With r2SCAN+U, we obtain for K3Ti8O17 in Cm a mean Bader charge (K) of 0.87 e, a mean Bader charge (Ti) of 2.31 e and a mean Bader charge (O) of -1.24 e.

Calculations on FrPaBr6 in R-3m with r2SCAN+rVV10 yield a mean Bader charge (Fr) of 0.91 e, a mean Bader charge (Pa) of 2.43 e and a mean Bader charge (Br) of -0.56 e.